Computed values

Sc$_{2}$GaN$_{3}$ (P$\bar{3}$m1, #164) by MS2 => calculated minimum direct energy gap 2.358 eV
SiC (P3m1) by GW (G0W0@PBE) => calculated minimum direct energy gap 3.811 eV; vs lab value: SiC (cubic, F-43m): smallest direct gap 6.0 eV (300 K)
ilmenite MgSnO$_{3}$ by HSE06 => calculated minimum direct energy gap 4.665 eV
InGa$_{2}$P$_{3}$ (I$\bar{4}$m2, #119), biaxially strained by +2.25% in the (110) plane by RPBE => calculated minimum direct energy gap 1.112 eV
LiNbO2 (P63/mmc), -1% biaxial strain in the (0001) plane by HSE06@PBE => calculated minimum direct energy gap 2.456 eV
Li$_{8}$PbO$_{6}$ (R$\bar{3}$, #148) by rSCAN => calculated minimum direct energy gap 2.909 eV
Ca$_{2}$Sc$_{2}$O$_{5}$ (Ima2, #46) by HSE06+D3(BJ)-ATM => calculated minimum direct energy gap 5.129 eV
ScGa5N6 (Cm) by PBE => calculated minimum direct energy gap 2.172 eV